Simulation summary

formula; space group; functional; incompressibility [GPa]
CuInBaTe2Se; Cmc21; PET-OMat-S (machine-learned potential); 31
Ga13P2; R-3m; PET-MAD-S 1.6 (machine-learned potential); 52